Simulation summary

PBEsol run on OsHfSi (space group P-62m, no. 189), r2SCAN structure finished: average carrier speed at the Fermi level = 5.37 ×10⁵ m/s
r2SCAN-D4//ωB97X-D3(BJ) run on gaseous Cr(CO)3⁻, sextet, anion of: tricarbonylchromium (remark: a ground state's spin is unsure) finished: ΔE_elec (doublet − sextet) = 0.00 eV
RPBE//r2SCAN+rVV10 run on 2×1-reconstructed Si(001) with rebonded SB steps, otherwise H-terminated, reaction H2S(g) → SH* + H* (dissociative adsorption) at two neighbouring rebonded atoms at a step's foot (bare Si and bare Si), 4.73 nm² cell (remark: not checked against measurements) finished: E_ads before reaction (negative = bound) = -0.33 eV, reaction energy ΔE, separated reactants → product = -2.45 eV
r2SCAN+rVV10 run on bare Co(0001), Mo atom (in Cl3MoO; bonded to O and 3 Cl, and to Co of the surface) of the adsorbed product of the step MoOCl4 → MoOCl3* + Cl*, coverage 1.19 per nm² (remark: the product may have lower forms) finished: interatomic distance between bonded Mo and O atoms = 1.98 Å, shortest Mo–Cl bond = 2.37 Å, longest Mo–Cl bond = 2.59 Å, Mo(adsorbate)-Co(surface) bond distance = 2.23 Å, height z (z = 0 at the top heavy atom of the adsorbate-free surface) = 1.9 Å
HSE06 run on In4AsP3 (space group P-43m), interstitial Mo, an ordered alloy, with the pure elements as reservoirs (remark: a lower state may be missing; a hybrid suits this metal reservoir poorly; not checked against measurements) finished: midgap formation energy = 3.38 eV, energetically most favorable charge state, Fermi level halfway between VBM and CBM = 2 e, defect formation energy ΔHD,q (q = +4, EF = EV) = 1.96 eV, defect formation energy ΔHD,q (q = +3, EF = EV) = 1.96 eV, defect formation energy ΔHD,q (q = +2, EF = EV) = 2.24 eV, defect formation energy ΔHD,q (q = +1, EF = EV) = 3.02 eV
PBE0-D3(BJ) run on gaseous GaCp finished: total dipole moment = 0.20 D, energy of the highest occupied molecular orbital = -6.94 eV, computed frontier orbital energy gap = 6.67 eV, ZPE correction to the electronic energy = 218.8 kJ/mol, standard molar entropy S°_m(298 K) = 303 J/(mol K), harmonic frequency of the mode with the highest IR intensity = 812 cm-1
ωB97M(2)//PBE0-D3(BJ) run on the gas-phase reaction Ta(N(CH3)2)5 → Ta(CH3NCH2)(N(CH3)2)3 + HN(CH3)2 (remark: the same calculation in ωB97M-V missed its lab check on main-group barriers) finished: ΔH‡_298 (single step) = 143.7 kJ/mol
ωB97M-V//ωB97X-D3(BJ) run on gas-phase dissociation SiMe(OEt)2 → Si(OEt)2 + CH3 (remark: not checked against measurements) finished: bond dissociation energy at 0 K = 1.57 eV
r2SCAN run on wurtzite AlN (space group P63mc), O on N's site next to interstitial H, in its lowest form at each charge (remark: not checked against measurements) finished: lowest principal value of the force dipole tensor at defect charge q = 0 (positive when it dilates the crystal) = 1.6 eV, intermediate eigenvalue of the elastic dipole tensor in charge state 0 (positive for lattice expansion) = 1.6 eV, maximum eigenvalue of the elastic dipole tensor Pij for q = 0 (positive = expansive) = 5.6 eV
ωB97M-V//ωB97X-D3(BJ) run on gaseous Hf(EtCp), name: (ethylcyclopentadienyl)hafnium (remark: a ground state's spin is unsure) finished: Hf 5d character of the excess-electron orbital in the relaxed anion = 78 %, C 2p character of the excess-electron orbital in the relaxed anion = 16 %, proportion of the added electron's orbital lying outside the occupied shells of the free atoms at the optimized anion geometry = 4 %, rms radius of the anion orbital holding the extra electron after geometry relaxation = 1.9 Å
LAK on r2SCAN geometries run on amorphous In-Ga-Zn oxide (In:Ga:Zn = 3:2:1), O atom (bonded to 3 In; 3.20 Å from the defect) at an O vacancy (charge +2; the missing O was bonded to 2 In and 1 Ga; nearest metals In at 2.2 Å, Ga at 2.3 Å, In at 2.6 Å, In at 3.0 Å and Ga at 3.4 Å) (remark: such values missed their lab check; a learned potential made the glass; the sign means little, as η is near 1) finished: NQCC C_Q for ¹⁷O = -4.44 MHz
ωB97M-V/SMD//B3LYP-D4 with 12 explicit outer waters run on [Cu(C5H7NO4)(H2O)]⁻ dissolved in water, T-shaped, singlet, ligand bound by 1 amine N and 1 carboxyl O; ligand, in any protonation state: L-glutamate finished: sum of IAO charges on the outer-shell water molecules = -0.41 e
scalar-relativistic PBE0 run on As + Rb system (two neutral atoms in free space), lowest electronic state found, relative to the separate atoms (remark: not checked against measurements) finished: interatomic potential at 0.3 Å = 7873.8 eV, interatomic potential at 0.35 Å = 5302.5 eV, interatomic potential at 0.4 Å = 3700.5 eV, interatomic potential at 0.45 Å = 2636.5 eV, interatomic potential at 0.5 Å = 1941.3 eV, interatomic potential at 0.6 Å = 1092.5 eV
r2SCAN on r2SCAN+rVV10 geometries run on (2×2)-O/Ru(0001) (0.25 ML, hcp hollow), Cl atom (in Cl4Si2; bonded to Si, and to Ru of the surface; Cl-Si 2.13 Å, Cl-surface Ru 2.55 Å) of reacted Si2Cl6 (split into Cl4Si2 (on O and Ru) and 2 × Cl (on Ru)), coverage 0.99 per nm² (remark: other products may be lower) finished: initial-state Bader charge of Cl (no core hole) = -0.68 e, final-state Bader charge of Cl, including the core-hole charge = -0.08 e, ΔN_Bader of the adsorbate (core-hole state minus ground state, overestimates charge transfer) = 0.59
r2SCAN run on amorphous indium zinc oxide with an atomic In:Zn ratio of 2:1, O atom (bonded to 3 In and 1 Zn at 1.96 to 2.56 Å), defect-free, quenched sample 2 (remark: such values missed their lab check; a learned potential made the glass) finished: NQCC C_Q for ¹⁷O = 2.27 MHz, quadrupole asymmetry parameter η = 0.44
r2SCAN run on cerium-doped tetragonal-phase ZrO2 (P42/nmc), doping level 6.25% of cation sites, clamped to the polar phase's (111) plane at -1% biaxial strain, in its own lowest orientation, one quasi-random Zr30Ce2O64 cell (remark: the same calculation in r2SCAN+rVV10 missed its lab check) finished: direction-averaged clamped-strain static permittivity = 58.4, static permittivity normal to the film at fixed strain, with its fourfold axis at about 55° to the film's normal = 77.1, lowest eigenvalue of the clamped static dielectric tensor = 19.3, intermediate principal component of the static permittivity tensor (clamped) = 52.9, largest principal low-frequency dielectric constant, clamped (fixed strain) = 102.9